First-principles data

compound & space group & case & functional & upper cut-off frequency enclosing 50% of the integrated spectral thermal conductivity κ(ω) for 100 nm grains [cm⁻¹] & upper cut-off frequency enclosing 90% of the integrated spectral thermal conductivity κ(ω) for 100 nm grains [cm⁻¹] \\
\hline
CaFeF$_{5}$ & P2$_{1}$/c & temperature: 300 K & r²SCAN+U & 61 & 346 \\
TlHoS2 & R-3m & at 300 K & r²SCAN+rVV10 & 82 & 193 \\
CuCoGeS$_{4}$ & Imma & temperature: 600 K & r2SCAN meta-GGA & 72 & 184 \\
Ba$_{2}$CuWO$_{6}$ & I4/mmm & temperature: 300 K & r2SCAN meta-GGA & 96 & 340 \\
WOBr$_{4}$ & I4 & temperature: 600 K & r²SCAN+rVV10 & 81 & 839 \\
InSe$_{3}$ & P1 & temperature: 300 K & r²SCAN+rVV10 & 32 & 73 \\
Y$_{3}$MoO$_{6}$ & R$\bar{3}$ & temperature: 600 K & r²SCAN+U & 84 & 201 \\
Ba₂IrNbO₆ & Fm3̄m & absolute temperature 300 K & r2SCAN meta-GGA & 89 & 313 \\
Co(IO$_{3}$)$_{2}$ & P2$_{1}$ & temperature: 600 K & r2SCAN meta-GGA & 44 & 120 \\
SrZr(BO$_{3}$)$_{2}$ & R$\bar{3}$ & temperature: 600 K & r2SCAN meta-GGA & 75 & 246 \\
SmCrTeO6 & P-31c & at 600 K & r²SCAN+U & 83 & 331 \\
Cu$_{2}$AlCrO$_{4}$ & P$\bar{3}$m1 & temperature: 300 K & r²SCAN+U & 183 & 366 \\
AlVO4 & P-1 & at 600 K & r2SCAN meta-GGA & 82 & 302 \\
olivine-type Ca$_{2}$SiS$_{4}$ & - & temperature: 300 K & r2SCAN meta-GGA & 68 & 168 \\
Sr$_{6}$N$_{2}$Te$_{3}$ & R$\bar{3}$c & temperature: 600 K & r²SCAN+rVV10 & 43 & 149 \\
Rb$_{2}$Cd(SeO$_{3}$)$_{2}$ & R$\bar{3}$m & temperature: 300 K & r2SCAN meta-GGA & 52 & 204 \\
RhNbO$_{4}$ & I4$_{1}$md & temperature: 300 K & r2SCAN meta-GGA & 124 & 265 \\
TaOBr$_{2}$Cl & C2/m & temperature: 600 K & r²SCAN+rVV10 & 148 & 741 \\
MnTaMoO6 & P42nm & at 600 K & r²SCAN+U & 87 & 263 \\
Ho2Sn2O7 & Fd-3m & at 300 K & r2SCAN meta-GGA & 67 & 280 \\
YBiS$_{3}$ & P2$_{1}$/m & temperature: 600 K & r²SCAN+rVV10 & 42 & 125 \\
WGe$_{2}$ & Pnma & temperature: 300 K & r2SCAN meta-GGA & 109 & 183 \\
Li$_{4}$RuH$_{6}$ & R$\bar{3}$c & temperature: 300 K & r2SCAN meta-GGA & 85 & 159 \\
SrAgF$_{4}$ & C2/m & temperature: 300 K & r2SCAN meta-GGA & 61 & 229 \\
Ca$_{4}$P$_{2}$Te & Fd$\bar{3}$m & temperature: 600 K & r²SCAN+rVV10 & 64 & 138 \\
Y$_{3}$Mg$_{2}$VS$_{8}$ & R$\bar{3}$m & temperature: 300 K & r2SCAN meta-GGA & 58 & 150 \\
PtSc6O12 & R-3 & at 300 K & r2SCAN meta-GGA & 82 & 278 \\
CaCr2O4 & Pmmn & at 600 K & r²SCAN+U & 118 & 288 \\
Cu2CdIn2Se5 & Cm & at 300 K & r²SCAN+rVV10 & 36 & 88 \\
ordered Mg$_{0.5}$Zn$_{0.5}$O & I$\bar{4}$2d & temperature: 300 K & r2SCAN meta-GGA & 99 & 239 \\
alpha-Ni$_{2}$P$_{2}$O$_{7}$ & - & temperature: 300 K & r²SCAN+U & 79 & 194 \\
Y$_{2}$AgAuO$_{4}$ & P$\bar{6}$m2 & temperature: 300 K & r2SCAN meta-GGA & 84 & 224 \\